{"formula": "reaction in water in which H2O2 oxidizes the Si–C bond of SiF3-CH3 (a molecular model of an organosilicate low-k material)", "case": "stepwise oxidative pathway, 1 M etchant, 3 added explicit waters", "xc": "r2SCAN-D4/SMD//B3LYP-D4", "remark": "this method missed its lab check; in ωB97M-V/SMD it lies below a neighboring minimum, so is no barrier from that side", "Gibbs free energy of the first transition state (Si-O bond formation and H transfer) relative to the separated reactants at 25 °C [kJ/mol]": 38.2}
{"formula": "bromellite (BeO)", "case": "Hf-for-Be substitution (HfBe), charge state +2", "xc": "r2SCAN", "Hf displacement from the ideal lattice site [Å]": 0.14}
{"formula": "aqueous conversion of [Ru(C3H3O4)(H2O)4]²⁺ (octahedral, doublet, ligand bound by 2 carboxyl O, protonated at carboxyl O) to [Ru(C3H3O4)(H2O)5]²⁺ (octahedral, doublet, ligand bound by 1 carboxyl O, protonated at carboxyl O)", "case": "balanced by liquid water; ligand, in any protonation state: malonate", "xc": "PBE0-D3(BJ)/SMD//B3LYP-D4 with no outer waters", "remark": "not checked against measurements", "ΔG⦵ at 25 °C [kJ/mol]": 1.4}
{"formula": "gaseous AlCl2(acac)", "case": "acac: acetylacetonato", "xc": "PBE0-D3(BJ)", "Al-Cl internuclear separation (center-ligand) [Å]": 2.100, "Al-O internuclear separation (center-ligand) [Å]": 1.798, "IAO partial charge of the central Al atom [e]": 1.17, "net Bader charge on the Al center [e]": 2.50}
{"formula": "gaseous PHMe2", "case": "name: dimethylphosphine", "xc": "binary-encounter-Bethe (BEB) theory on Hartree-Fock orbitals with an ωB97M-V threshold", "remark": "not checked against measurements", "total ionisation cross section σ_ion for 10 eV electrons [Å²]": 0.230, "total ionisation cross section σ_ion for 12 eV electrons [Å²]": 0.694, "total ionisation cross section σ_ion for 15 eV electrons [Å²]": 1.64, "total ionisation cross section σ_ion for 20 eV electrons [Å²]": 3.92, "total ionisation cross section σ_ion for 30 eV electrons [Å²]": 7.16, "total ionisation cross section σ_ion for 50 eV electrons [Å²]": 9.60}
{"formula": "non-crystalline SiO2 with 4.1 surface OH groups per square nanometer", "case": "reaction Ru(dmbd)(CO)3 → Ru(dmbd)(CO)2* + CO (Ru(dmbd)(CO)3 = tricarbonyl(2,3-dimethylbutadiene)ruthenium) at a full inhibitor layer of trimethoxy(propyl)silane (bound by Si(nPr)(OMe)3 + H* → SiC5H13O2* + CH4O; 2.8 per nm²), 1.45 nm² periodic slab model", "xc": "HSE06-D3(BJ)//r2SCAN+rVV10", "remark": "not checked against measurements; from a constrained structure, not a true saddle; one patch of a glass that a learned potential made; the slab has a lower form", "energy of the transition state with respect to the separated reactants [eV]": 4.68, "reaction barrier from the adsorbed state [eV]": 5.29}
{"formula": "(3-dimethylaminopropyl)dimethylindium adsorbed on hydroxylated β-Ga2O3(010), with 5.8 terminal OH and 5.8 bridging OH per nm²", "case": "adsorbed as the whole molecule, 0.73 per square nanometre", "xc": "r2SCAN+rVV10", "remark": "partly dissociated, with a bond stretched by over 18%; a bond of the surface opens", "surface distortion energy [eV]": 2.54, "adsorbate preparation energy [eV]": 2.97, "interaction energy of adsorbate and substrate frozen in their adsorbed geometries [eV]": -7.15, "nonlocal vdW term of the adsorption energy [eV]": -0.63}
{"formula": "bilayer of α-In2Se3-type In2S3 (fourfold side up) on α-In2Se3-type In2S3 (fourfold side down) sliding from AbBcA BaCcB to AbBcA CbAaC stacking", "case": "site letters run upward through the stack, cations lowercase and anions uppercase", "xc": "rev-vdW-DF2", "remark": "not checked against measurements", "single-layer 2D elastic constant C11 [N/m]": 78.2, "single-layer 2D elastic constant C12 [N/m]": 28.0}
{"formula": "N-decorated O vacancy near the interface of amorphous Al2O3 on amorphous InGaZn4O7", "case": "a-InGaZn4O7 side of interface 1, d = 1.0 Å", "xc": "HISS", "remark": "one site in one model; a lower structure may be missing; includes a wider rearrangement of the stack; not checked against measurements", "DFT reaction energy of passivation against N2 molecules, E_F at mid-gap in amorphous InGaZn4O7 (negative values exothermic) [eV]": 2.45, "passivation reaction energy with NH3 as source and 3/2 H2 as by-product, E_F at mid-gap of amorphous InGaZn4O7 (negative if exothermic) [eV]": 3.68}
{"formula": "cristobalite-like GeSe2", "sg": "I-42d, tetragonal", "case": "Zn-for-Ge substitution (ZnGe)", "xc": "DD-RSH-CAM", "distance between Zn and its nearest neighbor Se in the 0 charge state [Å]": 2.32, "magnitude of the Zn displacement from its lattice site for defect charge 0 [Å]": 1.10, "distance between Zn and its nearest neighbor Se in the -2 charge state [Å]": 2.44, "magnitude of the Zn displacement from its lattice site for defect charge -2 [Å]": 0.01}
{"formula": "α-Al2O3", "case": "Si–O defect pair (Si_Al–O_i), most stable geometry for each charge state", "xc": "r2SCAN", "remark": "not checked against measurements", "ε(+1/-1) − E_v [eV]": 3.03, "dε(+1/-1)/dP, referenced to the VBM [meV/GPa]": -1, "pressure dependence of the (+1/-1) level depth below E_C, d(E_C − E_T)/dP [meV/GPa]": 50}
{"formula": "Ru_Ni defect 0.1 Å beneath the Ni/Si-terminated (010) surface of NiSi", "case": "cell edges b₀ < a₀ < c₀", "xc": "r2SCAN+rVV10 on rescaled rev-vdW-DF2 geometries", "remark": "the same calculation in rev-vdW-DF2 missed its lab check on pure metals", "ΔE for host + Ru(s) → host with Ru replacing one Ni + Ni(s, ferromagnetic) [eV]": 0.26, "segregation energy relative to the equivalent site 5.0 Å below the surface (negative if this site is favored) [eV]": 0.20}
{"formula": "a-InGaZnO4 at a low density of 5.53 g/cm³", "case": "O atom (bonded to 1 In, 1 Ga and 1 Zn; 3.41 Å from the defect) at an O vacancy (charge 0; the missing O was bonded to 1 In, 1 Ga and 2 Zn; nearest metals In at 1.9 Å, Zn at 2.0 Å, Zn at 2.2 Å, Ga at 2.3 Å and Zn at 3.6 Å)", "xc": "LAK on r2SCAN geometries", "remark": "such values missed their lab check; a learned potential made the glass", "¹⁷O NMR quadrupolar coupling parameter C_Q [MHz]": 5.06}
{"formula": "monoclinic ZrO2(-111), hydroxylated (4.5 bridging OH per nm²)", "case": "reaction C6H11O* + H2 → C6H12O + H* at a full inhibitor layer of 3-hexyne (bound by hexyne + H* → C6H11*; 3.0 per nm²), 1.33 nm² periodic slab model", "xc": "r2SCAN+rVV10", "zero-point energy of the transition state less that of the separated reactants [eV]": 0.14}
{"formula": "cubic CoSi", "sg": "P2_13, cubic", "case": "Ti-for-Si substitution (TiSi)", "xc": "PBEsol + defect scattering theory", "remark": "not checked against measurements; only the initial slope, as a whole at.% may add far less", "residual resistivity increase per at.% of defects, dilute limit [μΩ cm per at.%]": 48.7}
{"formula": "BuSH adsorbed on bare Cu(111)", "case": "coverage 1.14 per nm², intact", "xc": "vdW-DF2", "shortest S-Cu bond length between adsorbate and surface [Å]": 2.61}
{"formula": "hexagonal Ru", "sg": "P6_3/mmc, hexagonal", "case": "free-standing 0.21 nm thick (0001) film, 1 monolayer, 300 K, transport along [1-100]", "xc": "PBEsol on rescaled r2SCAN geometries", "remark": "not checked against measurements", "ballistic-limit G/W (chemical potential shift Δμ = -0.2 eV) [G₀/nm]": 10.5, "ballistic-limit G/W (chemical potential shift Δμ = -0.1 eV) [G₀/nm]": 10.2, "ballistic-limit G/W (chemical potential shift Δμ = +0.1 eV) [G₀/nm]": 9.87, "ballistic-limit G/W (chemical potential shift Δμ = +0.2 eV) [G₀/nm]": 9.72}
{"formula": "gaseous GeH3", "case": "name: germyl radical", "xc": "ωB97M-V//ωB97X-D3(BJ)", "remark": "not checked against measurements", "vertical IP [eV]": 8.66, "AIE [eV]": 7.90, "EA_v [eV]": 1.01, "AEA [eV]": 1.63, "first VDE of the corresponding monoanion [eV]": 2.13}
{"formula": "an isolated pair of neutral Ne and Hg atoms", "case": "lowest electronic state found", "xc": "scalar-relativistic r2SCAN", "energy separation of the two lowest-lying electronic configurations found at an internuclear distance of 1.1 Å [eV]": 0.89, "energy separation of the two lowest-lying electronic configurations found at an internuclear distance of 1.2 Å [eV]": 0.09}
{"formula": "hexagonal GaN", "case": "As–vacancy defect pair (AsN–VN), charge 0, spin 1/2, about Cs symmetry, nucleus: Ga with 4 N at 1.94 to 1.95 Å, 3.2 Å from the atom with the most spin, mean of 2 alike", "xc": "r2SCAN on HSE06 geometries", "C_Q(⁶⁹Ga) [MHz]": -2.69, "Voronoi spin population of the atom [electrons]": 0.006}
{"formula": "clean GaAs(110)", "case": "C atom (in CH3; bonded to 3 H, and to Ga of the surface) of reacted GaMe3 (split into C2H6Ga (on As) and CH3 (on Ga)), surface coverage 0.74 nm⁻²", "xc": "r2SCAN+rVV10", "remark": "other products may be lower", "length of the C–H bond [Å]": 1.09, "carbon–gallium bond distance to the surface [Å]": 1.97, "height above the topmost non-hydrogen atom of the adsorbate-free surface [Å]": 1.6}
{"formula": "gas-phase ion-pair formation e⁻ + BH2(NMe2) → BH2⁺ + NMe2⁻ + e⁻", "xc": "ωB97M-V//ωB97X-D3(BJ)", "remark": "not checked against measurements", "minimum energy thermochemically required for the reaction at 0 K [eV]": 13.39}
{"formula": "N on O's site in amorphous In-Ga-Zn oxide (In:Ga:Zn = 5:1:6)", "case": "at an O site originally bonded to Ga at 1.84 Å, In at 2.06 Å, In at 2.16 Å", "xc": "r2SCAN", "remark": "a learned potential made the glass; not checked against measurements, and a related check on crystals missed; one site in one model", "energy change on filling the oxygen vacancy from ½N2 (charge 0 before and -1 after, Fermi level at the conduction band edge, negative if favourable) [eV]": 1.43, "energy change on filling the oxygen vacancy from ½N2 (charge +2 before and -1 after, Fermi level at the conduction band edge, negative if favourable) [eV]": 1.22}
{"formula": "clean Mo(110)", "case": "inhibitor layer of pyridine (bound by pyridine → C5H4N* + ½ H2), 1.54 nm² periodic slab model", "xc": "r2SCAN+rVV10", "remark": "this method missed its lab check on layers' densities and losses", "saturation coverage, until sites run out or further molecules gain over 2.0 eV less than the first [molecules per nm²]": 4.6}